According to r²SCAN+rVV10, an N atom (in C4H13N2OSn; bonded to 2 C and Sn, and to In of the surface) of the adsorbed product of the step O-Sn(NMe2)3* + H2O → O-Sn(NMe2)2(OH)* + HNMe2 (earlier: Sn(NMe2)4 binds at O-H and loses NMe2 as HNMe2) on In₂O₃(111) (bixbyite, hydroxylated, bridging OH: 3.4 nm⁻²) (adsorbed at an areal density of 0.56/nm²) (remark: the product may have lower forms) has a bonded N–C distance of 1.47 angstrom, a bonded N–Sn distance of 2.14 angstrom, an adsorbate–surface N–In bond length of 2.33 angstrom and a vertical offset Δz from the highest non-H atom of the pre-adsorption surface of 1.3 angstrom.
At the r²SCAN+rVV10 level, an N atom (in C7H13N2Ti; bonded to 2 C and Ti; accepting an H bond from N) of the adsorbed product of the step N-Ti(C5H5)(NMe2)2* + NH3 → N-Ti(C5H5)(NH2)(NMe2)* + HNMe2 (earlier: TiCp(NMe2)3 binds at N-H and loses NMe2 as HNMe2) on (111)-oriented TiN with one NH on every N site of the next growth layer (adsorbed at an areal density of 1.08/nm²) (remark: an idealized termination; the product may have lower forms) shows a bonded N–C distance of 1.45 angstrom, a bonded N–Ti distance of 2.00 angstrom, a H···A distance as acceptor A in N–H···A of 1.80 angstrom and a vertical offset Δz from the highest non-H atom of the pre-adsorption surface of 2.6 angstrom.
At the r²SCAN+rVV10 level, an N atom (in C12H29N3Ta; bonded to C and Ta) of the adsorbed product of the step O-H* + Ta(NtBu)(NEt2)3 → O-Ta(NtBu)(NEt2)2* + HNEt2 on monoclinic ZrO₂(001) hydroxylated to 7.5 bridged OH groups/nm² (adsorbed at an areal density of 0.93/nm²) (remark: the product may have lower forms) shows a bonded N–C distance of 1.44 angstrom, a bonded N–Ta distance of 1.78 angstrom and a vertical offset Δz from the highest non-H atom of the pre-adsorption surface of 2.2 angstrom.
According to r²SCAN+rVV10, an N atom (in C4H13HfN2O; bonded to 2 C and Hf) of the adsorbed product of the step O-Hf(NMe2)3* + H2O → O-Hf(NMe2)2(OH)* + HNMe2 (earlier: Hf(NMe2)4 binds at O-H and loses NMe2 as HNMe2) on amorphous InGaZnO4 with 6.9 OH per nm² (coverage 0.86 per nm²) (remark: one small patch, and a learned potential made the glass; the surface is metastable, as it has a lower form; the product may have lower forms) has a bonded N–C distance of 1.45 angstrom, a bonded N–Hf distance of 2.05 angstrom and a vertical offset Δz from the highest non-H atom of the pre-adsorption surface of 2.0 angstrom.
At the r²SCAN+rVV10 level, an N atom (bonded to 2 C and Zr, and to Si of the surface; one of 3 alike) of intact adsorbed Zr(NMe2)4 on bare (0001)-oriented β-Si₃N₄ surface (adsorbed at an areal density of 0.67/nm²) (remark: the surface is metastable, as it has a lower form; partly dissociated, with a bond stretched by over 18%) shows a bonded N–C distance of 1.49 angstrom, a bonded N–Zr distance of 2.50 angstrom, an adsorbate–surface N–Si bond length of 1.80 angstrom and a vertical offset Δz from the highest non-H atom of the pre-adsorption surface of 1.4 angstrom.
At the r²SCAN+rVV10 level, an N atom (bonded to 2 C, and to Ti of the surface) of intact adsorbed pyridine on hydroxylated anatase TiO2(001), with 4.7 terminal OH per nm² (coverage 0.78 per nm²) (remark: the real surface's full reconstruction is left out) shows a bonded N–C distance of 1.34 angstrom, an adsorbate–surface N–Ti bond length of 2.35 angstrom and a vertical offset Δz from the highest non-H atom of the pre-adsorption surface of 0.6 angstrom.
At the r²SCAN+rVV10 level, an N atom (bonded to 2 C and Zr) of intact adsorbed Zr(NEtMe)4 on adsorbate-free cubic-phase TaN(100) with structural distortion (adsorbed at an areal density of 0.65/nm²) (remark: the thin slab distorts; the surface is metastable, as it has a lower form) shows a bonded N–C distance of 1.45 angstrom, a bonded N–Zr distance of 2.11 angstrom and a vertical offset Δz from the highest non-H atom of the pre-adsorption surface of 4.2 angstrom.